Calculated properties

(2×1) oxygen-covered W(110) surface (½ ML in threefold sites), reaction Hf(NMe2)4 → Hf(NMe2)3* + NMe2* (Hf(NMe2)4 = tetrakis(dimethylamido)hafnium), supercell area 1.13 nm², p_gas = 10 Pa | transition-state theory on optB88-vdW//r²SCAN+rVV10 (remark: r2SCAN+rVV10 missed its lab check on sticking probabilities; no saddle was found; the adsorbed molecule has a nearly broken bond; the product can fall back, so it assumes a further step that takes 1 s) | log10 of the net rate per site in s⁻¹, ignoring competing reactions (150 °C) 4.1 | log10 of the net rate per site in s⁻¹, ignoring competing reactions (250 °C) 4.1 | log10 of the net rate per site in s⁻¹, ignoring competing reactions (350 °C) 1.7 | log10 of the net rate per site in s⁻¹, ignoring competing reactions (450 °C) -1.3